| Formula | Space group | Case | Functional | Density of states within about 0.4 eV of the Fermi level [states/eV per atom] |
|---|---|---|---|---|
| SrLaCu2Sb2 | P-3m1 | Ca substituting for La, 1 in 4 | PBEsol | 0.388 |
| SrScPt$_{2}$In | I-4m2, No. 119 | neutral Pt vacancy defect, 25-atom supercell | optB88-vdW | 0.700 |
| SrCa$_{2}$Zn$_{2}$ | I4/mmm, No. 139 | Ni incorporated on the Zn sublattice, 10% Ni-doped | r2SCAN | 0.852 |
| SrCu$_{2}$O$_{3}$ | Cmmm, No. 65 | Sc incorporated on the Sr sublattice, 1 in every 9 substituted | SOGGA | 0.319 |